Si dangling bond with mixed back-bonding (two C, one N) near nitrided-SiO2-covered 4H-SiC(11-20), 0.6 Å into the 4H-SiC from interface 1, total charge 0, reaction: Si-F + H2O → Si-OH + HF
functional: HSE
remark: one path at one site in one model; an end point may not be fully relaxed; the path dips below its start; the reactants have a lower arrangement; not checked against measurements
energy of the initial state with respect to a lone neutral passivated site and a free H$_2$O molecule: 0.59 eV